First-principles data

* asymmetric 52.2° grain boundary (5 -11 3)/(-5 -9 7) (Σ31) in CsCl-type RhAl: GGA-PBEsol (remark: not checked against measurements; may depend on the cell's size) γ_GB 1.65 J/m²
* diamond cubic elemental silicon, substitutional Ge (Ge_Si), neutral, 1e20 defects/cm³: PBEsol (partly with r2SCAN force constants) + T-matrix and Boltzmann transport (remark: the same calculation in r2SCAN missed its lab check) reduction in lattice thermal conductivity at room temperature 35 %, Δ(1/κ) at room temperature 4.1 m K/kW
* the reaction N2H4* → NH2NH* + H* on N/Ti-terminated TiN(100): RPBE//rev-vdW-DF2 E_a from the adsorbed reactant 0.76 eV, saddle-point energy with respect to the gaseous reactant 0.48 eV
* aqueous GeF₃-OGe(OH)₃ + HF reaction (Ge–O cleavage, GeO₂ cluster model), 3 further explicit waters, etchant at 1 mol/L, associative path: B3LYP-D4/C-PCM (remark: this method missed its lab check) Gibbs free energy increase at 25 °C between the two points that define the ωB97M-V barrier 29.4 kJ/mol
* AlH2(EtCp) adsorbed on Al/Co-terminated CoAl(110): detailed balance with unit sticking on rev-vdW-DF2 (remark: this method missed its lab check on binding energies; some starts fell apart, so it may be short-lived) base-10 logarithm of the desorption rate constant in s⁻¹ at 200 °C -22.0, base-10 logarithm of the desorption rate constant in s⁻¹ at 300 °C -14.7, base-10 logarithm of the desorption rate constant in s⁻¹ at 400 °C -9.6
* Ruddlesden-Popper-type Sr₃Ti₂O₇ with zirconium substituting for 1 of the titanium atoms in 2 formula units, stress-free, space group C2: HSE06 on r2SCAN+rVV10 geometries (remark: not checked against measurements) theoretical electronic band gap 3.5 eV
* the reaction Al3Ti(s) + Ti(CH3)Cl3(g) → TiAl2(s) + TiC(s) + 1/2 [AlCl3]2(g) + 3/2 H2(g): rev-vdW-DF2 (remark: this method missed its lab check, putting depositions too far uphill) electronic energy of reaction -1.29 eV, reaction free energy at 200 °C with each gas at 1 bar -1.84 eV, reaction free energy at 300 °C with each gas at 1 bar -1.91 eV, reaction free energy at 400 °C with each gas at 1 bar -1.98 eV
* O₂* → 2 O* on CH₂CHCH₂-precovered Rh(111) (3.0 CH₂CHCH₂/nm²), 1.01 nm² cell: optB88-vdW//rev-vdW-DF2 (remark: the same calculation in rev-vdW-DF2 missed its lab check on clean surfaces' barriers) E_a from the adsorbed reactant 0.04 eV, activation barrier for the back reaction starting from separately adsorbed products 2.57 eV
* aluminum and fluorine co-doped monoclinic ZrO₂ (P21/c) with cation-site and anion-site dopant fractions of 12.5% and 6.25% respectively, stress-free, one quasi-random Zr28Al4O60F4 cell: GGA-PBEsol average clamped static dielectric constant 19.5, smallest principal static relative permittivity, strain-clamped 16.5, middle principal static relative permittivity at fixed strain 20.1, ε_max^S (static, largest principal value) 21.8
* low-density a-InGaZnO₄ (ρ = 5.53 g/cm³), O atom (bonded to 3 In and 1 Zn; 2.78 Å from the defect) at interstitial H (charge +1; as a hydroxyl; nearest metals In at 2.6 Å, Zn at 2.7 Å, In at 2.8 Å, Ga at 3.0 Å and In at 3.1 Å): r²SCAN (remark: not checked against measurements; a learned potential made the glass; without the cell's charged background, about 0.2 eV higher per unit of positive charge; with the core hole its sign may differ) initial-state chemical shift of the O 1s binding energy from its mean in the defect-free film 0.42 eV, ΔE_B(O 1s, initial state) with respect to the same site in the defect-free cell 0.23 eV
* clean Mo(110), reaction PhCOOH → C7H5O2* + H* (by O-H scission; PhCOOH = benzoic acid), 1.12 nm² cell, gas at 10 Pa: transition-state theory on optB88-vdW//r2SCAN+rVV10 (remark: r2SCAN+rVV10 missed its lab check on sticking probabilities) Arrhenius activation energy of the surface reaction starting from the adsorbed state at 250 °C 0.48 eV, log10(k/s⁻¹) from the adsorbed state at 250 °C 8.3, log10 of the backward rate constant (s⁻¹) at 250 °C -1.1, log10 of the reactive sticking probability at 250 °C 0.0
* wurtzite-type GaN with strontium substituted on 12.5% and titanium on 12.5% of the cation sites, stress-free, one quasi-random Ga36Sr6Ti6N48 cell: r2SCAN+rVV10 mean Born effective charge of N, ⊥ c -2.78 e, mean Z*_33 of N (3 ∥ c) -2.90 e
* SiH3SiH2 adsorbed on Si-terminated NbSi2(10-12): r2SCAN+rVV10//rev-vdW-DF2 (remark: the same calculation in rev-vdW-DF2 missed its lab check; some starts fell apart, so it may be short-lived) ΔE_form (ref. SiH₄(g) and H₂(g)) -1.53 eV
* isolated system of one neutral manganese atom and one neutral tellurium atom, lowest electronic state found, the interaction energy over the bare nuclei's repulsion: scalar-relativistic r2SCAN (remark: not checked against measurements) screening function at r = 1.3 Å 0.00320, screening function at r = 1.4 Å 0.00224, screening function at r = 1.5 Å 0.00153, screening function at r = 1.6 Å 0.000974, screening function at r = 1.8 Å 0.000267, screening function at r = 2 Å -0.000106
* free-standing Al₂O₃(001) (θ parent phase, C2/m, thickness of 6 cation layers), indexed on a 11.8 × 2.9 × 5.6 Å cell, 2×1 cell, with 5 H2O taken up on each face per 34 Å² cell: r2SCAN+rVV10 (remark: not checked against measurements) E_rel (refs. bulk R3̄c α phase and free H₂O, 0 K) -137.9 meV per cation, energy of the crystal that it was cut from relative to the bulk α (corundum, R-3c) phase 76.9 meV per cation
* *AlHI₂ → *AlI₂ + *H on the Al/Ir-terminated IrAl(110) facet: harmonic transition-state theory on optB88-vdW//rev-vdW-DF2 (remark: the same calculation in rev-vdW-DF2 missed its lab check on barriers) log10 of the backward rate constant in site⁻¹ s⁻¹ at 300 °C and unit coverages 10.8, log10 of the reactive sticking probability at 300 °C 0.0
* reaction of the OH⁻ anion with Si(OH)₃–NHCH₃ (model compound for SiCN) that cleaves the Si–N linkage in water, 3 further explicit waters, etchant at 1 mol/L, associative path: LC-ωPBE-D3(BJ)/SMD//B3LYP-D4 (remark: this method missed its lab check) relative Gibbs energy of the pre-reactive complex (25 °C, separated reactants as zero) 2.1 kJ/mol, first transition-state free energy with respect to infinitely separated reactants (silicon–oxygen bond formation and hydrogen transfer, 25 °C) 49.6 kJ/mol, free energy of intermediate 1 (adduct) at 25 °C with respect to the separated reactants 29.9 kJ/mol, Gibbs free energy change from the isolated reactants to the second transition state (hydrogen transfer) at 25 °C 33.7 kJ/mol, relative free energy at 25 °C of the adduct formed as the second intermediate, with the sum of the isolated reactants set to zero 6.8 kJ/mol, Gibbs free energy of the third intermediate (adduct) relative to the separated reactants at 25 °C -11.6 kJ/mol
* fluorine substituting for oxygen in amorphous indium zinc oxide with In:Zn = 1:2, at an O site originally bonded to Zn at 1.95 Å, Zn at 2.03 Å, In at 2.12 Å, In at 2.51 Å: HSE (remark: a learned potential made the glass; not checked against measurements; one site in one model) O vacancy filling energy relative to ½F₂ (q = 0 empty, q = +1 filled, E_F at the CBM, negative if exothermic) -4.55 eV, O vacancy filling energy relative to ½F₂ (q = +2 empty, q = +1 filled, E_F at the CBM, negative if exothermic) -4.21 eV
* amorphous In-Ga-Zn oxide (In:Ga:Zn = 1:3:2), O atom (of a hydroxyl; neighbours Zn at 2.02 Å (which has 4 O), Ga at 2.14 Å (6 O), In at 2.28 Å (5 O); H at 0.972 Å; 0.97 Å from the defect) at interstitial H (charge +1; as a hydroxyl; nearest metals Zn at 2.4 Å, Zn at 2.5 Å, Ga at 2.6 Å, Zn at 2.7 Å and In at 2.7 Å): LAK ΔSCF on r2SCAN geometries (remark: a learned potential made the glass; without the cell's charged background, about 0.2 eV higher per unit of positive charge) O 1s core-level shift (CLS) from the mean O binding energy in the pristine film 1.62 eV
* a-SiO₂ (4.1 OH/nm²), dichlorobis(cyclopentadienyl)hafnium adsorbed, 1.45 nm² cell: transition-state theory on ωB97M-V//r2SCAN+rVV10 (remark: not checked against measurements; one patch of a glass that a learned potential made; the reference surface relaxed to a lower form; the slab has a lower form) Arrhenius activation energy for molecular desorption (250 °C) 1.29 eV, log10(k_des/s⁻¹) for molecular desorption at 150 °C 3.0, log10(k_des/s⁻¹) for molecular desorption at 250 °C 6.0, log10(k_des/s⁻¹) for molecular desorption at 350 °C 7.9, log10(k_des/s⁻¹) for molecular desorption at 450 °C 9.4
* parallel bilayer of PtS2 with its upper layer shifted 1/6 of the cell's long diagonal from AbC CaB stacking, sites lettered from the bottom, anions in capitals, AbC AbC is at 1/3: r2SCAN+rVV10 (remark: not checked against measurements) relative energy with respect to AbC AbC stacking 70.44 meV per unit cell, van der Waals gap (distance between facing atomic planes) 3.409 Å
* an isolated pair of neutral Si and Ba atoms, lowest electronic state found, the interaction energy over the bare nuclei's repulsion: scalar-relativistic r2SCAN (remark: not checked against measurements) screening function at r = 0.25 Å 0.181, screening function at r = 0.3 Å 0.145, screening function at r = 0.35 Å 0.115, screening function at r = 0.4 Å 0.0921, screening function at r = 0.45 Å 0.0750, screening function at r = 0.5 Å 0.0623
* Ni/Si-terminated NiSi(010) surface with an adsorbed CH₃C layer (lattice constants b < a < c), 1.16 nm² cell: RPBE//rev-vdW-DF2 (remark: not checked against measurements; the surface itself rearranges; at best metastable in rev-vdW-DF2) adlayer formation energy per adsorbate at 9.5/nm², with gaseous CH₄ and H₂ as reference states 3.11 eV
* zirconium orthosilicate (space group I4₁/amd), O vacancy (V_O), in its lowest form at each charge: r²SCAN (remark: the supercell may bias an open shell's anisotropy; not checked against measurements) slope of defect formation energy vs. (001) biaxial tensile strain, charge state -1, Fermi level at VBM -9 meV/%, strain derivative of the defect formation energy for uniaxial stress along [100] (tensile strain positive), charge state -1, E_F at the VBM, minimum over defect orientations -38 meV/%, strain coefficient of the formation energy (tension positive) for uniaxial loading along [100] with free lateral relaxation, most positive over orientations, charge -1, Fermi level at E_V 30 meV/%
* decomposition of CH₃N* into CH₃* and N* over Si/Ti-terminated TiSi₂(131) in the C54 phase (lattice constants ordered a < b < c): RPBE//rev-vdW-DF2 E_a from the adsorbed reactant 1.64 eV
* gaseous BCl2(acac), name: (acetylacetonato)dichloroborane: ωB97X-D3(BJ) O–B–O angle 109 °
* the aqueous reaction HF + SiF3(OSiH3) → SiF4 + SiH3(OH), undissociated molecules at 1 mol/L in pure water, no explicit solvent: r2SCAN-D4/SMD//B3LYP-D4 (remark: checked against only a few measurements; the continuum hydrates HF too weakly) ΔG of reaction (25 °C) -14.7 kJ/mol
* ε1-tricopper germanide (space group Pmmn), (011) top surface, current along [100], single crystal with fully diffuse surfaces, with the a axis shorter than b: r2SCAN + a Boltzmann size-effect model (remark: not checked against measurements; its bulk resistivity comes from a calculation that missed its lab check) electrical resistivity as a 5 nm thin film at 295 K 12.9 micro-ohm cm, electrical resistivity as a 10 nm thin film at 295 K 9.63 micro-ohm cm, electrical resistivity as a 20 nm thin film at 295 K 7.84 micro-ohm cm
* the reaction Ti(C2H5)CpCl2* → Ti(C2H4)CpCl2* + H* on Al-terminated γ-TiAl(110): r2SCAN+rVV10//rev-vdW-DF2 (remark: this method puts whole depositions too far uphill; the slab's lower magnetic state isn't used) reaction energy with each species adsorbed separately 0.13 eV
* an extra Bi atom in amorphous Ta2N, relaxed from the largest voids, mean over sites: PBEsol on r2SCAN geometries (remark: the same calculation in r2SCAN missed its lab check; a learned potential made the glass; the glass settled further at some sites; single hops understate the barrier to diffusion) lowest single-hop migration barrier 2.74 eV, solution energy at the easiest hop's saddle against bulk Bi 3.51 eV
* protonolysis reaction SiHCl₃(g) + CH₃CH(CH₃)OH(g) → SiHCl₂OCH(CH₃)₂(g) + HCl(g): ωB97M-V//ωB97X-D3(BJ) heat of reaction ΔH at 298 K -30.2 kJ/mol, Δ_rG(100 °C, 1 bar) -20.8 kJ/mol, Δ_rG(200 °C, 1 bar) -17.5 kJ/mol, Δ_rG(300 °C, 1 bar) -14.2 kJ/mol, Δ_rG(400 °C, 1 bar) -10.8 kJ/mol
* the aqueous conversion of [ZrCl(H2O)7]³⁺ (dodecahedral, singlet) to [ZrCl(H2O)8]³⁺ (tricapped trigonal prismatic, singlet), balanced by liquid water: PBE0-D3(BJ)/SMD//B3LYP-D4 with no outer waters (remark: not checked against measurements) ΔG° at 25 °C 27.4 kJ/mol